When the Σ3 (441)/(225)[1-10] asymmetric tilt grain boundary in fcc Rh is calculated with DFT (r2SCAN) (remark: this method missed its lab check), the excess energy of the grain boundary per unit area is 0.733 J m-2 and the BFV (boundary free volume per unit area) is 0.16 Å. We ran DFT (PBEsol) on the Σ89 (994)[1-10] symmetric tilt grain boundary in bcc W (remark: the same calculation in r2SCAN missed its lab check) and found that its excess energy of the grain boundary per unit area is 2.870 J m-2. We ran DFT (PBEsol) on the asymmetric 19.1° tilt grain boundary about [111], (-1 5 -4)/(-1 2 -1) in fcc Cu (remark: not checked against measurements; a lower structure may exist; sensitive to the k-points; may depend on the cell's size) and found that its excess energy of the grain boundary per unit area is 0.94 J m-2. When the Σ3(22-1)/(001)[1-10] asymmetric tilt GB in diamond cubic Ge is calculated with DFT (r2SCAN) (remark: not checked against measurements), the excess energy of the grain boundary per unit area is 0.549 J m-2 and the BFV (boundary free volume per unit area) is 0.13 Å. We ran DFT (r2SCAN) on the Σ25 (710)[001] symmetric tilt grain boundary in fcc Al (remark: this method missed its lab check) and found that its excess energy of the grain boundary per unit area is 0.623 J m-2 and its area-normalized excess volume is 0.34 Å. When the asymmetric 30.0° tilt grain boundary about [0001], (1 -2 1 0)/(1 -1 0 0) in hcp Ru is calculated with DFT (r2SCAN) (remark: not checked against measurements), the excess energy of the grain boundary per unit area is 2.03 J m-2. We ran DFT (PBEsol) on the Σ65 (740)[001] symmetric tilt grain boundary in fcc Ir (remark: the same calculation in r2SCAN missed its lab check) and found that its excess energy of the grain boundary per unit area is 2.086 J m-2. When the Σ33 (441)[1-10] symmetric tilt grain boundary in bcc Ta is calculated with DFT (r2SCAN) (remark: this method missed its lab check; may depend on the cell's size), the excess energy of the grain boundary per unit area is 1.294 J m-2 and the area-normalized excess volume is 0.10 Å. We ran DFT (r2SCAN) on the 88° (9 2 -1)/(-4 3 -19) asymmetric grain boundary in C11b WSi2 (remark: not checked against measurements) and found that its excess energy of the grain boundary per unit area is 2.33 J m-2. When the Σ83 (735)[11-2] symmetric tilt grain boundary in bcc Mo is calculated with DFT (PBEsol) (remark: the same calculation in r2SCAN missed its lab check), the excess energy of the grain boundary per unit area is 2.050 J m-2. When the Σ3 (11-1)/(-1-15)[1-10] asymmetric tilt grain boundary in fcc Au is calculated with DFT (r2SCAN) (remark: this method missed its lab check; a lower structure may exist), the excess energy of the grain boundary per unit area is 0.299 J m-2 and the area-normalized excess volume is 0.28 Å. We ran DFT (PBEsol) on the (32-53) twin boundary in WC-type TaN (remark: not checked against measurements; a lower structure may exist) and found that its excess energy of the grain boundary per unit area is 3.393 J m-2. We ran RPBE on the (332)[1-10] symmetric tilt grain boundary in θ-CuAl2 (remark: not checked against measurements; sensitive to the k-points) and found that its excess energy of the grain boundary per unit area is 0.175 J m-2. We ran DFT (r2SCAN) on the Σ13 (510)[001] symmetric tilt grain boundary in CsCl-type RhAl (remark: not checked against measurements) and found that its excess energy of the grain boundary per unit area is 1.351 J m-2 and its area-normalized excess volume is 0.41 Å. We ran DFT (r2SCAN) on the asymmetric 21.8° grain boundary (1 -5 3)/(1 -17 5) (Σ21) in CsCl-type NiAl (remark: not checked against measurements; may depend on the cell's size) and found that its excess energy of the grain boundary per unit area is 1.35 J m-2. We ran DFT (PBEsol) on the Σ3 (111)[1-10] symmetric tilt grain boundary in diamond-cubic C (remark: not checked against measurements) and found that its excess energy of the grain boundary per unit area is 0.098 J m-2. We ran DFT (r2SCAN) on the (21-33) boundary between twin-related grains of close-packed hexagonal Re (remark: this method missed its lab check) and found that its excess energy of the grain boundary per unit area is 1.503 J m-2 and its area-normalized excess volume is 0.12 Å. We ran DFT (PBEsol) on the Σ59 (553)[1-10] symmetric tilt grain boundary in diamond-cubic Si (remark: not checked against measurements; may depend on the cell's size) and found that its excess energy of the grain boundary per unit area is 0.371 J m-2. We ran RPBE on the Σ51 (117)[1-10] symmetric tilt grain boundary in fluorite NiSi2 (remark: not checked against measurements; a lower structure may exist; may depend on the cell's size) and found that its excess energy of the grain boundary per unit area is 0.792 J m-2. When the Σ9 (221)[1-10] symmetric tilt grain boundary in CsCl-type IrAl is calculated with RPBE (remark: not checked against measurements), the excess energy of the grain boundary per unit area is 1.288 J m-2. When the Σ41 (540)[001] symmetric tilt grain boundary in CsCl-type RuAl is calculated with RPBE (remark: not checked against measurements; a lower structure may exist; may depend on the cell's size), the excess energy of the grain boundary per unit area is 1.254 J m-2. When the Σ5 (110)/(7-10)[001] asymmetric tilt grain boundary in bcc Nb is calculated with DFT (r2SCAN) (remark: this method missed its lab check; may depend on the cell's size), the excess energy of the grain boundary per unit area is 1.3 J m-2 and the area-normalized excess volume is 0.20 Å. When the beta-Sn twin boundary with twin plane (411) is calculated with RPBE (remark: the same calculation in r2SCAN missed its lab check; sensitive to the k-points), the excess energy of the grain boundary per unit area is 0.154 J m-2. We ran DFT (r2SCAN) on the (-101) twin boundary in monoclinic ZrO2 (remark: not checked against measurements) and found that its excess energy of the grain boundary per unit area is 0.672 J m-2 and its BFV (boundary free volume per unit area) is 0.06 Å. We ran DFT (PBEsol) on the Σ5 (430)_1/(100)_2 ATGB (rotation axis [001]) in FCC Ag (remark: the same calculation in r2SCAN missed its lab check) and found that its excess energy of the grain boundary per unit area is 0.668 J m-2. When the Σ29 (423)[11-2] symmetric tilt grain boundary in L12 Al3Sc is calculated with RPBE (remark: not checked against measurements), the excess energy of the grain boundary per unit area is 0.880 J m-2.